DFT results

[B3LYP-D4/C-PCM] first transition state in the aqueous cleavage of the Si-O bond of Si(CH2Cl)(OH)2-OSiH3 (a cluster model of a low-k film or a silane's monolayer) by acid hydrolysis with H3O⁺, 3 further explicit waters, etchant at 1 mol/L, associative path; at this point: Si-O forms and H transfer: Si-O bond distance (bond to the leaving group) = 1.813 Å, magnitude of the imaginary vibrational frequency = 509 1/cm, Si···O distance for the bond being formed = 1.985 Å, forming bond–leaving group bond angle = 178 degrees
[B3LYP-D4/C-PCM] second TS in the aqueous Si-O bond-breaking reaction between H3PO4 and the Si(OSiH3)2(OH)-OH cluster model of SiO2, 3 further explicit waters, etchant at 1 mol/L, associative path; at this point: H transfer: Si-O bond distance (bond to the leaving group) = 1.700 Å, magnitude of the imaginary vibrational frequency = 321 1/cm
[ωB97X-D3(BJ)] gaseous SiF3O⁻, singlet, anion of: trifluorosiloxy radical: Si–O separation = 1.535 Å, center-to-ligand Si-F separation = 1.627 Å, minimum F-Si-F angle = 100 degrees, maximum bond angle θ(F-Si-F) = 101 degrees, θ(F–Si–O) = 117 degrees
[ωB97X-D3(BJ)] the transition state of the gas-phase reaction Si(OCH3)3(CH2CH2CH3) + Si(NH2)4 → Si(NH2)(OCH3)2(CH2CH2CH3) + Si(NH2)3(OCH3), singlet path, step 2 of 2; second reactant: a molecular model of an amino group; surface modeled: silicon nitride: d(Si–O) for the bond formed by the reaction = 1.74 Å, silicon-oxygen bond order from Mayer analysis for the bond that the reaction forms = 0.89
[B3LYP-D4/C-PCM] first transition state in the aqueous cleavage of the Si-O bond of Si(SiH3)3-OH (a cluster model of silicon) by HF, 3 further explicit waters, etchant at 1 mol/L, associative path; at this point: Si-F forms and 2 H transfers: Si-O bond distance (bond to the leaving group) = 1.708 Å, magnitude of the imaginary vibrational frequency = 122 1/cm, Si···F distance for the bond being formed = 2.135 Å, forming bond–leaving group bond angle = 81 degrees
[B3LYP-D4/C-PCM] second transition state in the aqueous cleavage of the Si-O bond of SiF3-OSi(OH)3 (a cluster model of SiO2) by HO2⁻ (keeping its O-O bond), 3 further explicit waters, etchant at 1 mol/L, associative path; at this point: H transfer: Si-O bond distance (bond to the leaving group) = 1.617 Å, magnitude of the imaginary vibrational frequency = 305 1/cm
[B3LYP-D4/C-PCM] SiO2 cluster model Si(OH)3-OSi(OH)3 in the intermediate state of its Si–O bond-breaking reaction with F⁻ in water, 3 further explicit waters, etchant at 1 mol/L, associative path; at this point: adduct: Si-O bond distance (bond to the leaving group) = 1.756 Å, internuclear separation R(Si–F) of the new bond = 1.737 Å, angle between the newly formed bond and the leaving-group bond = 179 degrees
[B3LYP-D4/C-PCM] SiO2 cluster model Si(OH)3-OSiH3 in the intermediate state of its Si–O bond-breaking reaction with F⁻ in water, 3 further explicit waters, etchant at 1 mol/L, associative path; at this point: adduct: Si-O bond distance (bond to the leaving group) = 1.741 Å, internuclear separation R(Si–F) of the new bond = 1.765 Å, angle between the newly formed bond and the leaving-group bond = 180 degrees
[B3LYP-D4/C-PCM] transition state in the aqueous cleavage of the Si-O bond of Si(CH3)3-OSi(OH)3 (a cluster model of a silylated oxide or low-k film) by HCl, 3 further explicit waters, etchant at 1 mol/L, its parts already together, direct path with no adduct; at this point: Si-Cl forms, Si-O breaks and H transfer: Si-O bond distance (bond to the leaving group) = 1.920 Å, magnitude of the imaginary vibrational frequency = 110 1/cm, Si···Cl distance for the bond being formed = 2.813 Å, forming bond–leaving group bond angle = 179 degrees
[B3LYP-D4/C-PCM] third transition state in the aqueous cleavage of the Si-O bond of Si(NH2)(OH)2-OSiH3 (a cluster model of silicon oxynitride) by HF, 3 further explicit waters, etchant at 1 mol/L, associative path; at this point: 3 H transfers: Si-O bond distance (bond to the leaving group) = 1.807 Å, magnitude of the imaginary vibrational frequency = 623 1/cm
[B3LYP-D4/C-PCM] second transition state in the aqueous cleavage of the Si-O bond of Si(OH)3-OZr(OH)3 (a cluster model of a silicate of Zr) by HF with H3O⁺, 3 further explicit waters, etchant at 1 mol/L, its parts already together, associative path; at this point: 3 H transfers: Si-O bond distance (bond to the leaving group) = 1.734 Å, magnitude of the imaginary vibrational frequency = 529 1/cm
[B3LYP-D4/C-PCM] first intermediate in the aqueous cleavage of the Si-O bond of Si(OSiH3)2(OH)-OSiH3 (a cluster model of SiO2) by acid hydrolysis with H3O⁺, 3 further explicit waters, etchant at 1 mol/L, associative path; at this point: adduct: Si-O bond distance (bond to the leaving group) = 1.707 Å